transition-state theory on HSE06-D3(BJ)//r2SCAN+rVV10 run on hydrogen-passivated (2×1) reconstruction of the silicon (001) surface, outside the reaction site, reaction Si2H5* + H* → SiH2* + SiH4(g) (elimination from an adsorbed fragment; the group's SiH3 leaves with the other site's H, and its Si atom bonds to that site) at the two atoms of one dimer (Si-Si2H5 and Si-H), surface supercell of 2.36 nm² (remark: not checked against measurements) finished: log10 of the rate constant in s⁻¹ at 400 °C = -4.8, log10 of the rate constant in s⁻¹ at 600 °C = -0.4, log10 of the rate constant in s⁻¹ at 800 °C = 2.3, log10 of the rate constant in s⁻¹ at 1000 °C = 4.2
transition-state theory on r2SCAN+rVV10 run on stepped silicon (001)-(2×1) surface, rebonded SB edge structure, all other surface sites capped by H, reaction CH3* + H* → CH4(g) (recombinative desorption) at the two atoms of the upper terrace's last dimer (Ge-CH3 and Ge-H), surface supercell of 4.73 nm² (remark: this method missed its lab check on barriers) finished: log10 of the rate constant in s⁻¹ at 400 °C = -3.8, log10 of the rate constant in s⁻¹ at 600 °C = 0.2, log10 of the rate constant in s⁻¹ at 800 °C = 2.7, log10 of the rate constant in s⁻¹ at 1000 °C = 4.4
transition-state theory on r2SCAN+rVV10 run on α-cristobalite SiO2(101) with 4.9 single silanols per nm², reaction Ga-O-H* + HfCl4 → Ga-O-HfCl3* + HCl (next cycle's ligand exchange; following O-H* + GaMe3 → O-GaMe2* + CH4 and then O-GaMe2* + H2O → O-GaMe(OH)* + CH4 and then O-GaMe(OH)* + H2O → O-Ga(OH)2* + CH4; the grafted Ga is bonded to one O and one OH of the surface), 1.63 nm² cell (remark: this method missed its lab check on barriers; the products lie above the transition state) finished: log10 of the surface reaction rate constant in s⁻¹, starting from the adsorbed state, at 100 °C = 0.3, log10 of the surface reaction rate constant in s⁻¹, starting from the adsorbed state, at 200 °C = 3.0, log10 of the surface reaction rate constant in s⁻¹, starting from the adsorbed state, at 300 °C = 4.8, log10 of the surface reaction rate constant in s⁻¹, starting from the adsorbed state, at 400 °C = 6.1
transition-state theory on rev-vdW-DF2//r2SCAN+rVV10 run on clean Si(001)-(2×1) with one top-layer C neighbour that is not bonded to the reaction site, at the nearest like site, reaction AsH3(g) → AsH2* + H* (dissociative adsorption) at the two atoms of one dimer (bare Si and bare Si), surface supercell of 2.36 nm² (remark: r2SCAN+rVV10 missed its lab check on barriers) finished: log10 of the surface reaction rate constant in s⁻¹, starting from the adsorbed state, at 800 °C = 10.3, log10 of the surface reaction rate constant in s⁻¹, starting from the adsorbed state, at 1000 °C = 10.7
transition-state theory on ωB97M-V//r2SCAN+rVV10 run on Si₃N₄(0001) (β phase) covered by NH₂ at 6.0 per nm² and NH at 6.0 per nm², etch step (*N)2SiF2 + HF(g) + NH3(g) → (*N)SiF3 + *NH + NH3(g) (HF breaking the Si-N back bond, with NH3 as the proton's relay; once the site has reacted with 1 HF; the site also has a dative bond to *NH2), cell area 1.50 nm² (remark: r2SCAN+rVV10 missed its lab check on barriers) finished: log10 of the surface reaction rate constant in s⁻¹ at 25 °C, from the adsorbed state = -12.7, log10 of the surface reaction rate constant in s⁻¹ at 250 °C, from the adsorbed state = -2.0, log10 of the surface reaction rate constant in s⁻¹ at 600 °C, from the adsorbed state = 3.7
transition-state theory on rev-vdW-DF2//r2SCAN+rVV10 run on hydroxylated β-Ga₂O₃ substrate, (010) face, OH site density 5.8 nm^-2 (terminal) and 5.8 nm^-2 (bridging), reaction O-H* + ZnMe2 → O-ZnMe* + CH4 (first ligand exchange), surface supercell of 1.37 nm² (remark: r2SCAN+rVV10 missed its lab check on barriers) finished: log10 of the surface reaction rate constant in s⁻¹, starting from the adsorbed state, at 300 °C = 10.5, log10 of the surface reaction rate constant in s⁻¹, starting from the adsorbed state, at 400 °C = 10.9